r2SCAN+rVV10 gives C12H12Br2N4O3 in P21 a mean atoms-in-molecules (AIM) charge on C of 0.55 e, a mean atoms-in-molecules (AIM) charge on H of 0.19 e, a mean atoms-in-molecules (AIM) charge on O of -1.25 e, a mean atoms-in-molecules (AIM) charge on N of -1.29 e and a mean atoms-in-molecules (AIM) charge on Br of -0.01 e.
r2SCAN meta-GGA predicts that rhombohedral In15SnO24 in R-3 has a mean atoms-in-molecules (AIM) charge on In of 1.92 e, a mean atoms-in-molecules (AIM) charge on Sn of 2.49 e and a mean atoms-in-molecules (AIM) charge on O of -1.31 e.
r2SCAN meta-GGA gives Sr3EuIrO6 in R-3c a mean atoms-in-molecules (AIM) charge on Sr of 1.58 e, a mean atoms-in-molecules (AIM) charge on Eu of 1.80 e, a mean atoms-in-molecules (AIM) charge on Ir of 1.32 e and a mean atoms-in-molecules (AIM) charge on O of -1.31 e.
r2SCAN meta-GGA predicts that orthorhombic Ho2ReB6 in Pbam has a mean atoms-in-molecules (AIM) charge on Ho of 1.63 e, a mean atoms-in-molecules (AIM) charge on Re of 0.24 e and a mean atoms-in-molecules (AIM) charge on B of -0.58 e.
r2SCAN meta-GGA gives monoclinic Sr3Au2Al4 in C2/m a mean atoms-in-molecules (AIM) charge on Sr of 1.35 e, a mean atoms-in-molecules (AIM) charge on Au of -2.68 e and a mean atoms-in-molecules (AIM) charge on Al of 0.33 e.
r2SCAN meta-GGA gives Ti4CuAu in P4/mmm a mean atoms-in-molecules (AIM) charge on Cu of -1.22 e and a mean atoms-in-molecules (AIM) charge on Au of -1.31 e.
r2SCAN meta-GGA gives LaFe5Al7 in Imm2 a mean atoms-in-molecules (AIM) charge on La of 1.25 e, a mean atoms-in-molecules (AIM) charge on Fe of -1.03 e and a mean atoms-in-molecules (AIM) charge on Al of 0.56 e.
r2SCAN+rVV10 gives rhombohedral Y3In3USe8 in R-3m a mean atoms-in-molecules (AIM) charge on Y of 1.94 e, a mean atoms-in-molecules (AIM) charge on In of 0.66 e, a mean atoms-in-molecules (AIM) charge on U of 1.96 e and a mean atoms-in-molecules (AIM) charge on Se of -1.22 e.
r2SCAN meta-GGA predicts that hexagonal CaMg2Ga6 in P6/mmm has a mean atoms-in-molecules (AIM) charge on Ca of 1.32 e, a mean atoms-in-molecules (AIM) charge on Mg of 1.55 e and a mean atoms-in-molecules (AIM) charge on Ga of -0.73 e.
r2SCAN meta-GGA predicts that cubic Y3ZrO in Pm-3m has a mean atoms-in-molecules (AIM) charge on Y of 1.06 e, a mean atoms-in-molecules (AIM) charge on Zr of -1.61 e and a mean atoms-in-molecules (AIM) charge on O of -1.58 e.
r2SCAN meta-GGA gives tetragonal CrMnPt14 in P4/mmm a mean atoms-in-molecules (AIM) charge on Cr of 1.22 e, a mean atoms-in-molecules (AIM) charge on Mn of 1.14 e and a mean atoms-in-molecules (AIM) charge on Pt of -0.17 e.
r2SCAN meta-GGA predicts that rhombohedral SrCuZnGa in R3m has a mean atoms-in-molecules (AIM) charge on Sr of 1.35 e, a mean atoms-in-molecules (AIM) charge on Cu of -0.55 e, a mean atoms-in-molecules (AIM) charge on Zn of -0.23 e and a mean atoms-in-molecules (AIM) charge on Ga of -0.57 e.
r2SCAN meta-GGA predicts that tetragonal YNiIn5 in P4/mmm has a mean atoms-in-molecules (AIM) charge on Y of 1.47 e, a mean atoms-in-molecules (AIM) charge on Ni of -0.51 e and a mean atoms-in-molecules (AIM) charge on In of -0.19 e.
r2SCAN+U predicts that trigonal LiTl3Mn2Cl9 in P-3m1 has a mean atoms-in-molecules (AIM) charge on Li of 0.92 e, a mean atoms-in-molecules (AIM) charge on Tl of 0.81 e, a mean atoms-in-molecules (AIM) charge on Mn of 1.54 e and a mean atoms-in-molecules (AIM) charge on Cl of -0.71 e.
r2SCAN meta-GGA gives tetragonal VSbO4 in I4_1md a mean atoms-in-molecules (AIM) charge on V of 1.99 e, a mean atoms-in-molecules (AIM) charge on Sb of 3.07 e and a mean atoms-in-molecules (AIM) charge on O of -1.26 e.
r2SCAN meta-GGA predicts that tetragonal Hf2NiAl8 in P4/mmm has a mean atoms-in-molecules (AIM) charge on Hf of 0.77 e, a mean atoms-in-molecules (AIM) charge on Ni of -3.65 e and a mean atoms-in-molecules (AIM) charge on Al of 0.26 e.